## Si4O5N2 on (001)-oriented Si, interstitial H (charge -1; 7.4 Å into the Si from the interface; nearest its centre are H at 0.0 Å, Si at 1.7 Å and Si at 2.3 Å) in a stack
PBEsol on HSE06 geometries results
remark: atoms' shifts narrowly missed their lab check; one small model of the interface
defect-induced initial-state Si 2p binding-energy shift averaged over 2 atoms 2.8 Å from the defect center: -0.29 eV
defect-induced initial-state Si 2p CLS of a single atom at 3.0 Å from the centre of the defect: -0.26 eV
defect-induced initial-state Si 2p CLS of a single atom at 4.1 Å from the centre of the defect: -0.51 eV
defect-induced initial-state Si 2p binding-energy shift averaged over 2 atoms 4.4 Å from the defect center: -0.27 eV
defect-induced initial-state Si 2p binding-energy shift averaged over 3 atoms 4.5 Å from the defect center: -0.29 eV

## nitrided SiO2/4H-SiC (polar faces), O vacancy (charge 0; 4.3 Å into the amorphous SiO2 from the interface at the C face (000-1) of 4H-SiC; nearest its centre are Si at 1.3 Å, Si at 1.4 Å and O at 2.3 Å) in a stack
PBEsol on HSE06 geometries results
remark: atoms' shifts narrowly missed their lab check; one small model of the interface
defect-induced initial-state Si 2p CLS of a single atom at 3.6 Å from the centre of the defect: 0.04 eV
defect-induced initial-state O 1s CLS of a single atom at 3.7 Å from the centre of the defect: 0.03 eV
defect-induced initial-state Si 2p binding-energy shift averaged over 2 atoms 3.7 Å from the defect center: 0.01 eV

## SiO2 on the polar faces of GaN, O vacancy with added 2 F (charge 0; 0.9 Å into the amorphous SiO2 from the interface at the Ga face (0001) of GaN; nearest its centre are F at 1.1 Å, F at 1.5 Å and Si at 2.0 Å) in a stack
PBEsol on HSE06 geometries results
remark: atoms' shifts narrowly missed their lab check; one small model of the interface
defect-induced initial-state Si 2p CLS of a single atom at 3.6 Å from the centre of the defect: 0.08 eV
defect-induced initial-state O 1s CLS of a single atom at 3.8 Å from the centre of the defect: -0.11 eV
defect-induced initial-state N 1s CLS of a single atom at 3.9 Å from the centre of the defect: -0.45 eV
defect-induced initial-state O 1s CLS of a single atom at 3.9 Å from the centre of the defect: 0.00 eV
defect-induced initial-state Si 2p CLS of a single atom at 4.4 Å from the centre of the defect: 0.05 eV
defect-induced initial-state Ga 2p CLS of a single atom at 4.8 Å from the centre of the defect: -0.15 eV

## amorphous SiO2 with an orthorhombic Hf0.5Zr0.5O2(100) overlayer, O vacancy (charge -2; 0.4 Å into the orthorhombic Hf0.5Zr0.5O2 from the interface; nearest its centre are Si at 1.0 Å, Zr at 2.1 Å and Hf at 2.2 Å) in a stack
PBEsol on HSE06 geometries results
remark: atoms' shifts narrowly missed their lab check; one small model of the interface; the alloy is an ordered stand-in
defect-induced initial-state Si 2p CLS of a single atom at 1.0 Å from the centre of the defect: -2.73 eV
defect-induced initial-state Zr 3d CLS of a single atom at 2.1 Å from the centre of the defect: -1.14 eV
defect-induced initial-state Hf 4f CLS of a single atom at 2.2 Å from the centre of the defect: -1.06 eV
defect-induced initial-state O 1s CLS of a single atom at 2.3 Å from the centre of the defect: -1.41 eV
defect-induced initial-state O 1s CLS of a single atom at 2.4 Å from the centre of the defect: -0.43 eV
defect-induced initial-state O 1s binding-energy shift for one atom 2.5 Å from the defect center (lower-valued of 2 site types at that distance): -0.80 eV

## a-SiO2 on a-InGaZnO4 (model 2), O vacancy with added N (charge 0; spin moment 1 μB; 1.8 Å into the amorphous SiO2 from the interface; nearest its centre are N at 0.0 Å, Si at 1.7 Å and In at 2.1 Å) in a stack
PBEsol on HSE06 geometries results
remark: atoms' shifts narrowly missed their lab check; one small model of the interface
defect-induced initial-state Si 2p binding-energy shift for one atom 3.4 Å from the defect center (lower-valued of 2 site types at that distance): -0.01 eV
initial-state Si 2p core-level shift (CLS) in binding energy due to the defect for a single atom at 3.4 Å from its centre (higher in value of 2 inequivalent sites there): 0.10 eV
defect-induced initial-state Si 2p CLS of a single atom at 3.5 Å from the centre of the defect: 0.01 eV
defect-induced initial-state O 1s CLS of a single atom at 3.8 Å from the centre of the defect: 0.04 eV

## HfO2-on-SiO2 dielectric stack on the (001) surface of silicon, interstitial H (charge +1; 0.9 Å into the Si from the Si/SiO2 interface at the channel's upper face; nearest its centre are H at 0.0 Å, Si at 1.6 Å and Si at 1.6 Å) in a stack
PBEsol on HSE06 geometries results
remark: atoms' shifts narrowly missed their lab check; one small model of the interface
initial-state Si 2p core-level shift (CLS) in binding energy due to the defect for a single atom at 4.0 Å from its centre (higher in value of 2 inequivalent sites there): 0.34 eV
defect-induced initial-state Si 2p CLS of a single atom at 4.1 Å from the centre of the defect: 0.29 eV

## Al0.25Ga0.75N with SiO2 films on its polar faces, N dangling bond (backed by three Ga) with added H (charge +1; spin moment 1 μB; 0.4 Å into the Al0.25Ga0.75N from the interface at the N face (000-1) of Al0.25Ga0.75N; nearest its centre are H at 0.5 Å, N at 0.5 Å and Ga at 2.1 Å) in a stack
PBEsol on HSE06 geometries results
remark: atoms' shifts narrowly missed their lab check; one small model of the interface; its carriers may lie in a trap of the stack's own
defect-induced initial-state Si 2p CLS of a single atom at 3.1 Å from the centre of the defect: 0.66 eV
defect-induced initial-state N 1s binding-energy shift for one atom 3.1 Å from the defect center (lower-valued of 2 site types at that distance): 0.51 eV
initial-state N 1s core-level shift (CLS) in binding energy due to the defect for a single atom at 3.1 Å from its centre (higher in value of 2 inequivalent sites there): 0.64 eV
defect-induced initial-state N 1s CLS of a single atom at 3.2 Å from the centre of the defect: 0.46 eV
defect-induced initial-state Si 2p CLS of a single atom at 3.3 Å from the centre of the defect: 0.93 eV
defect-induced initial-state Ga 2p CLS of a single atom at 3.4 Å from the centre of the defect: 1.07 eV

## SiO2 on Si(001) under 1.5% biaxial compression, Si vacancy (charge -1; spin moment 1 μB; 7.7 Å into the Si from the interface; nearest its centre are Si at 1.2 Å, Si at 2.1 Å and Si at 2.1 Å) in a stack
PBEsol on HSE06 geometries results
remark: atoms' shifts narrowly missed their lab check; one small model of the interface
defect-induced initial-state Si 2p CLS of a single atom at 1.2 Å from the centre of the defect: 0.73 eV
change in Si 2p binding energy on introducing the defect (initial-state model, single-atom value, 3rd highest among 3 kinds of site 2.1 Å from the defect centre): -0.45 eV
change in Si 2p binding energy on introducing the defect (initial-state model, single-atom value, 2nd highest among 3 kinds of site 2.1 Å from the defect centre): -0.13 eV
initial-state Si 2p BE shift due to the defect for the atom with the highest of 3 distinct values 2.1 Å from its center: -0.06 eV
defect-induced initial-state Si 2p binding-energy shift for one atom 3.5 Å from the defect center (lower-valued of 2 site types at that distance): -0.45 eV
average initial-state Si 2p BE shift due to the defect for the 2 atoms in the higher-valued of 2 groups 3.5 Å from its center: -0.10 eV